Q: What does r2SCAN give for RbCuSi2 (rubidium copper silicide) in Fd-3m?
A: The density is 3.58 g/cm³, the energy above competing phases is 73 meV/atom, the cohesive energy is 3.52 eV/atom and the states at Fermi level is 0.06 per eV per atom.

Q: What does r2SCAN+rVV10 give for ordered Rb3.5Li0.5Hf11Te24 in P1?
A: The density is 6.66 g/cm³, the energy above competing phases is 27 meV/atom and the cohesive energy is 4.53 eV/atom.